First-principles data

Within DFT-r2SCAN, Zr4Al2C5 in P-3m1 is found to have a volume of 12.6 Å³/atom.